Computed values

## slab model of the tetragonal ZrO2 (101) surface (P42/nmc, free-standing, 6 cation layers), indexed on a 3.6 × 3.6 × 5.2 Å cell, with 2 H2O taken up on each face, doped with 2 La for Zr and 1 O vacancy per 45 Å² cell, dopants in the outermost cation layer
one-shot HSE06 on r²SCAN+rVV10 orbitals and geometries results
remark: the same calculation in r2SCAN+rVV10 missed its lab check; includes a lasting rearrangement of the host
seg. energy w.r.t. mid-film (negative means favorable): -0.683 eV per La

## freestanding HfO2 membrane with (-111) faces and 6 cation layers, derived from the monoclinic P21/c polymorph, bare, defects per 44 Å²: 2 La on Hf and 1 V_O, dopant position: cation layer 2 (surface = 1)
LDA on r²SCAN+rVV10 geometries results
remark: the same calculation in r2SCAN+rVV10 missed its lab check; includes a move of the O vacancy to the surface
seg. energy w.r.t. mid-film (negative means favorable): -0.432 eV per La